Q: What does r2SCAN give for rhombohedral CaCoNi₂Ga₄ in R3̄m (-1.5% biaxial strain in the (10-10) plane)?
A: The volume per atom is 15.3 Å³/atom.